Ra3Y4O9 (R32); r2SCAN with spin–orbit coupling; SOC-induced valence-band spin splitting 0.00 meV; spin splitting of the conduction band 0.00 meV
Ba3Sc2H2O5 (I4/mmm); r2SCAN with spin–orbit coupling; SOC-induced valence-band spin splitting 0.00 meV; spin-splitting coefficient α_VB 0.00 eV Å; spin splitting of the conduction band 0.00 meV; linear spin-splitting coefficient of the conduction band 0.00 eV Å
Ba4Sn3O10 (Cmce); r2SCAN with spin–orbit coupling; SOC-induced valence-band spin splitting 0.00 meV; spin-splitting coefficient α_VB 0.00 eV Å; spin splitting of the conduction band 0.00 meV; linear spin-splitting coefficient of the conduction band 0.00 eV Å
marcasite-type ruthenium diarsenide; r2SCAN with spin–orbit coupling; SOC-induced valence-band spin splitting 0.00 meV; spin-splitting coefficient α_VB 0.00 eV Å; spin splitting of the conduction band 0.00 meV; linear spin-splitting coefficient of the conduction band 0.00 eV Å
CsRbPtTe2 (Imm2); r2SCAN with spin–orbit coupling; SOC-induced valence-band spin splitting 14 meV; spin-splitting coefficient α_VB 0.34 eV Å; spin splitting of the conduction band 8 meV
Na2TiOS2 (P21/c); r2SCAN with spin–orbit coupling; SOC-induced valence-band spin splitting 0.00 meV; spin-splitting coefficient α_VB 0.00 eV Å; spin splitting of the conduction band 0.00 meV; linear spin-splitting coefficient of the conduction band 0.00 eV Å
PbZrO3 (Pbam); r2SCAN with spin–orbit coupling; SOC-induced valence-band spin splitting 0.00 meV; spin-splitting coefficient α_VB 0.00 eV Å; spin splitting of the conduction band 0.00 meV; linear spin-splitting coefficient of the conduction band 0.00 eV Å
C12H8N2O6S (Pmn21); r2SCAN with spin–orbit coupling; SOC-induced valence-band spin splitting 0.00 meV; spin splitting of the conduction band 0.00 meV
Tl2TiO3 (Pnma); r2SCAN with spin–orbit coupling; SOC-induced valence-band spin splitting 0.00 meV; spin-splitting coefficient α_VB 0.00 eV Å; spin splitting of the conduction band 0.00 meV; linear spin-splitting coefficient of the conduction band 0.00 eV Å
Li2SrTa2O7 (Cmcm); r2SCAN with spin–orbit coupling; SOC-induced valence-band spin splitting 0.00 meV; spin-splitting coefficient α_VB 0.00 eV Å; spin splitting of the conduction band 0.00 meV; linear spin-splitting coefficient of the conduction band 0.00 eV Å
Cs2Mo3O9(SeO3) (P63); r2SCAN with spin–orbit coupling; SOC-induced valence-band spin splitting 0.00 meV; spin splitting of the conduction band 3 meV
CsY(SeO3)Cl2 (P21/c); r2SCAN with spin–orbit coupling; SOC-induced valence-band spin splitting 0.00 meV; spin-splitting coefficient α_VB 0.00 eV Å; spin splitting of the conduction band 0.00 meV; linear spin-splitting coefficient of the conduction band 0.00 eV Å